Relaxed structures from a DFT study of N on As's site next to Zn on Ga's site in GaAs (F-43m)

They can include metastable forms, forms that only their symmetry keeps from distorting, and reference structures, such as a clean host or a free molecule. Many lattices were held, and may come from another functional. Learned potentials proposed many of the starting structures, and made any amorphous part.

A supercell with the defect (31 As, 31 Ga, 1 N and 1 Zn atoms, charge -1), relaxed in r2SCAN:
64
Lattice="0 0 -11.3358 11.3362 0 0 0 -11.3362 0" pbc="T T T"
Ga 5.662 -11.328 -11.333
Ga 0.001 -5.68 -11.335
Ga 5.642 -5.697 -11.332
Ga 8.541 -2.792 -11.311
Zn 0.248 -11.093 -11.088
Ga 2.623 -8.713 -11.086
N 1.478 -9.858 -9.857
As 7.1 -9.919 -9.915
As 9.992 -7.162 -9.914
As 4.195 -7.142 -9.914
As 7.084 -4.253 -9.919
As 1.414 -4.237 -9.922
As 4.169 -1.339 -9.93
As 9.991 -1.337 -9.948
Ga 2.623 -11.087 -8.713
Ga 0.25 -8.713 -8.712
Ga 5.668 -8.5 -8.503
Ga 2.83 -5.668 -8.507
Ga 8.54 -5.701 -8.505
Ga 5.631 -2.791 -8.517
Ga 11.302 -2.806 -8.523
Ga 8.529 -0.028 -8.515
As 9.995 -9.922 -7.162
As 1.406 -1.339 -7.168
As 4.195 -9.911 -7.141
As 1.422 -7.142 -7.141
As 7.094 -7.091 -7.084
As 9.931 -4.255 -7.086
As 4.244 -4.24 -7.092
As 7.079 -1.408 -7.088
Ga 0.003 -11.329 -5.673
Ga 5.642 -11.324 -5.694
Ga 2.833 -8.5 -5.669
Ga 8.542 -8.511 -5.7
Ga 0.004 -5.697 -5.694
Ga 5.667 -5.66 -5.669
Ga 2.819 -2.791 -5.705
Ga 8.504 -2.829 -5.67
As 1.417 -4.253 -4.252
As 4.248 -1.408 -4.257
As 1.421 -9.919 -4.237
As 7.088 -9.921 -4.248
As 4.252 -7.09 -4.242
As 9.933 -7.094 -4.249
As 7.088 -4.25 -4.248
As 9.927 -1.413 -4.245
Ga 8.545 -11.315 -2.791
Ga 5.636 -8.51 -2.794
Ga 11.311 -8.522 -2.802
Ga 2.831 -5.701 -2.796
Ga 8.506 -5.669 -2.83
Ga 0.025 -2.792 -2.795
Ga 5.666 -2.829 -2.832
Ga 2.822 -0.028 -2.807
As 7.087 -7.094 -1.403
As 4.251 -4.255 -1.405
As 9.926 -4.243 -1.41
As 7.09 -1.412 -1.408
As 10 -9.959 -1.337
As 4.174 -9.922 -1.341
As 1.422 -7.162 -1.344
As 1.388 -1.337 -1.345
Ga 8.535 -8.523 -0.026
Ga 2.813 -2.806 -0.034

A supercell with the defect (31 As, 31 Ga, 1 N and 1 Zn atoms, charge -1), relaxed in HSE06:
64
Lattice="0 0 -11.3358 11.3362 0 0 0 -11.3362 0" pbc="T T T"
Ga 5.662 -11.331 -11.334
Ga 5.642 -5.698 -11.331
Ga 8.54 -2.794 -11.311
Zn 0.255 -11.086 -11.081
Ga 2.622 -8.713 -11.079
As 7.099 -9.919 -9.916
N 1.485 -9.849 -9.85
As 9.995 -7.163 -9.914
As 4.195 -7.141 -9.914
As 7.083 -4.253 -9.919
As 1.414 -4.237 -9.922
As 4.167 -1.336 -9.927
As 9.988 -1.34 -9.947
Ga 2.623 -11.079 -8.714
Ga 0.256 -8.713 -8.713
Ga 5.669 -8.502 -8.503
Ga 2.83 -5.667 -8.505
Ga 8.542 -5.701 -8.507
Ga 5.63 -2.79 -8.516
Ga 11.303 -2.806 -8.522
Ga 8.529 -0.027 -8.514
As 9.998 -9.92 -7.165
As 1.409 -1.336 -7.17
As 4.195 -9.912 -7.141
As 1.422 -7.141 -7.141
As 7.095 -7.091 -7.086
As 9.931 -4.256 -7.086
As 4.244 -4.24 -7.092
As 7.079 -1.408 -7.088
Ga 0.002 -11.331 -5.674
Ga 5.642 -11.325 -5.694
Ga 2.833 -8.501 -5.668
Ga 8.544 -8.512 -5.701
Ga 0.004 -5.698 -5.694
Ga 5.667 -5.664 -5.669
Ga 2.82 -2.79 -5.706
Ga 8.503 -2.832 -5.67
As 9.932 -7.094 -4.251
As 1.417 -4.253 -4.253
As 4.248 -1.408 -4.258
As 1.42 -9.919 -4.237
As 7.087 -9.92 -4.249
As 4.25 -7.09 -4.241
As 7.087 -4.251 -4.249
As 9.925 -1.414 -4.247
Ga 8.544 -11.315 -2.792
Ga 5.635 -8.511 -2.792
Ga 11.31 -8.522 -2.801
Ga 2.829 -5.701 -2.794
Ga 8.505 -5.671 -2.831
Ga 0.025 -2.794 -2.795
Ga 5.665 -2.832 -2.833
Ga 2.822 -0.028 -2.807
As 7.085 -7.094 -1.404
As 4.25 -4.256 -1.405
As 9.924 -4.244 -1.412
As 7.089 -1.414 -1.411
As 9.997 -9.957 -1.34
As 4.171 -9.92 -1.339
As 1.422 -7.163 -1.342
As 1.389 -1.34 -1.349
Ga 8.535 -8.522 -0.026
Ga 0.001 -5.678 0.001
Ga 2.814 -2.806 -0.033

A supercell with the defect (31 As, 31 Ga, 1 N and 1 Zn atoms, charge -1), relaxed in PBEsol:
64
Lattice="0 0 -11.3358 11.3362 0 0 0 -11.3362 0" pbc="T T T"
Ga 5.663 -11.33 -11.333
Ga 0.002 -5.679 -11.334
Ga 5.64 -5.697 -11.333
Ga 8.544 -2.791 -11.31
Zn 0.265 -11.077 -11.071
Ga 2.62 -8.716 -11.083
As 9.999 -1.323 -9.96
N 1.475 -9.856 -9.861
As 7.102 -9.919 -9.917
As 9.994 -7.164 -9.912
As 4.192 -7.144 -9.916
As 7.084 -4.251 -9.919
As 1.413 -4.234 -9.923
As 4.163 -1.335 -9.93
Ga 2.617 -11.082 -8.718
Ga 0.253 -8.717 -8.716
Ga 5.668 -8.502 -8.505
Ga 2.829 -5.667 -8.507
Ga 8.54 -5.703 -8.504
Ga 5.628 -2.79 -8.517
Ga 11.299 -2.802 -8.527
Ga 8.53 -0.029 -8.516
As 9.999 -9.922 -7.167
As 1.405 -1.335 -7.172
As 4.192 -9.913 -7.144
As 1.42 -7.144 -7.144
As 7.094 -7.094 -7.084
As 9.931 -4.253 -7.088
As 4.244 -4.242 -7.092
As 7.078 -1.407 -7.089
Ga 0.003 -11.33 -5.672
Ga 5.643 -11.322 -5.693
Ga 2.832 -8.502 -5.669
Ga 8.546 -8.513 -5.701
Ga 0.002 -5.697 -5.696
Ga 5.667 -5.665 -5.669
Ga 2.819 -2.79 -5.709
Ga 8.502 -2.831 -5.671
As 1.417 -4.251 -4.252
As 4.247 -1.407 -4.258
As 1.42 -9.919 -4.235
As 7.093 -9.923 -4.244
As 4.252 -7.094 -4.242
As 9.934 -7.096 -4.248
As 7.087 -4.251 -4.249
As 9.927 -1.415 -4.247
Ga 8.55 -11.319 -2.787
Ga 5.635 -8.513 -2.79
Ga 11.31 -8.525 -2.797
Ga 2.832 -5.702 -2.795
Ga 8.505 -5.671 -2.832
Ga 0.026 -2.791 -2.792
Ga 5.665 -2.831 -2.834
Ga 2.821 -0.03 -2.806
As 7.088 -7.096 -1.402
As 4.248 -4.253 -1.405
As 9.925 -4.243 -1.411
As 7.089 -1.414 -1.409
As 10.012 -9.972 -1.325
As 4.168 -9.922 -1.337
As 1.424 -7.164 -1.342
As 1.376 -1.323 -1.337
Ga 8.54 -8.525 -0.027
Ga 2.809 -2.802 -0.037

A supercell with the defect (31 As, 31 Ga, 1 N and 1 Zn atoms, charge -1), relaxed in RPBE:
64
Lattice="0 0 -11.3358 11.3362 0 0 0 -11.3362 0" pbc="T T T"
Ga 5.665 -11.331 -11.334
Ga 5.643 -5.697 -11.33
Ga 8.541 -2.792 -11.311
Zn 0.264 -11.081 -11.072
Ga 2.626 -8.709 -11.088
As 9.997 -1.327 -9.963
N 1.479 -9.854 -9.856
As 7.102 -9.919 -9.916
As 9.993 -7.163 -9.911
As 4.194 -7.142 -9.918
As 7.084 -4.251 -9.917
As 1.414 -4.234 -9.922
As 4.165 -1.336 -9.928
Ga 2.626 -11.087 -8.71
Ga 0.247 -8.709 -8.71
Ga 5.669 -8.501 -8.504
Ga 2.829 -5.666 -8.507
Ga 8.541 -5.703 -8.507
Ga 5.627 -2.789 -8.52
Ga 11.297 -2.803 -8.527
Ga 8.529 -0.031 -8.516
As 9.997 -9.92 -7.166
As 1.408 -1.336 -7.172
As 4.195 -9.915 -7.141
As 1.418 -7.142 -7.142
As 7.095 -7.093 -7.084
As 9.932 -4.255 -7.087
As 4.244 -4.241 -7.092
As 7.076 -1.407 -7.089
Ga 0.002 -11.33 -5.671
Ga 5.646 -11.317 -5.691
Ga 2.832 -8.501 -5.667
Ga 8.546 -8.515 -5.701
Ga 0.006 -5.697 -5.694
Ga 5.666 -5.664 -5.67
Ga 2.816 -2.789 -5.71
Ga 8.5 -2.833 -5.674
As 1.419 -4.251 -4.252
As 4.247 -1.407 -4.26
As 1.42 -9.919 -4.234
As 7.095 -9.92 -4.24
As 4.252 -7.092 -4.241
As 9.934 -7.096 -4.248
As 7.087 -4.252 -4.25
As 9.923 -1.417 -4.249
Ga 8.549 -11.318 -2.787
Ga 5.634 -8.514 -2.789
Ga 11.308 -8.525 -2.797
Ga 2.829 -5.702 -2.795
Ga 8.504 -5.672 -2.833
Ga 0.025 -2.792 -2.795
Ga 5.662 -2.832 -2.837
Ga 2.821 -0.031 -2.807
As 7.088 -7.096 -1.402
As 4.249 -4.255 -1.405
As 9.923 -4.244 -1.413
As 7.087 -1.417 -1.413
As 10.011 -9.977 -1.325
As 4.169 -9.92 -1.338
As 1.425 -7.163 -1.343
As 1.373 -1.327 -1.34
Ga 8.539 -8.525 -0.029
Ga 0.001 -5.676 0.001
Ga 2.809 -2.803 -0.039
